Task: estimate the r²SCAN+D3(BJ) result for a two-dimensional crystal of Nb3Se8W in Cm, #8 (2 layers).
Answer: cleaving energy 0.49 J/m2

Task: estimate the r²SCAN+SOC result for Au substituting for Si (Au_Si) in tetragonal Si2Y (1 in 20).
Answer: electronic density of states near the Fermi level (within about 0.4 eV) 0.390 states/eV per atom

In the lab, BaO3Ti (P4mm) shows a formation enthalpy of -1659.8 kJ/mol (298 K).
Q: What does MS0 give for BaO3Ti in C222_1, #20 (remark: doubtful: it includes the strain energy of another functional's geometry)?
A: The formation enthalpy is -3.36 eV/atom.

Task: estimate the DFT-LDA result for the Br2Li5N(010) surface in Immm, #71 (14.9 Å film).
Answer: calculated band gap 1.33 eV

Q: What does r²SCAN give for a neutral Hg-site vacancy (V_Hg) (site 4 of 4) in Hg4MgS8Zn3 in P3m1, #156 (48-atom cell)?
A: The average outward displacement of the defect's nearest neighbors is -0.214 Å and the maximum displacement of a host atom from its unrelaxed position is 0.274 Å.

Q: What does GAM give for the (110) surface of Y5Ir4Ni in P4/mmm (7.1 Å film)?
A: The electronic density of states near the Fermi level (within about 0.2 eV) is 0.642 states/eV per atom.

Task: estimate the mBEEF result for a neutral Rh vacancy in TiRhAl5 in P4/mmm (28-atom cell).
Answer: electronic density of states near the Fermi level (within about 0.4 eV) 0.406 states/eV per atom

Task: estimate the r²SCAN result for Pt7VZn in Imm2, #44.
Answer: ρ_calc 18.45 g/cc, nearest-neighbor distance averaged over all atoms 2.675 Å, a-axis lattice constant 3.832 Å, b lattice parameter 8.400 Å, length of lattice vector c 8.285 Å and average distance d_avg from Zn to the 12 nearest atoms 2.765 Å

Task: estimate the r²SCAN result for Br substituting for Se (Br_Se) (site 2 of 4) in Cd3Se4Te4Zn5 in R3m, #160 (25% Br) (remark: doubtful).
Answer: total magnetization of the cell 0.371 Bohr magnetons and maximum spin magnetic moment on a single atom 0.128 Bohr magnetons

Q: What does r²SCAN give for Hf substituting for Ta (Hf_Ta) (site 2 of 2) in C5Ta4Ti in R-3m, #166 (1 in 16)?
A: The substitutional energy is -0.94 eV.

Task: estimate the GGA-PBEsol result for a neutral P-site vacancy (V_P) (site 6 of 6) in Al5Ga3P8 in Amm2, #38 (32-atom cell).
Answer: maximum spin magnetic moment on a single atom 0.068 Bohr magnetons

Task: estimate the DFT-LDA result for rock-salt GaTe.
Answer: electronic density of states near the Fermi level (within about 0.4 eV) 0.367 states/eV per atom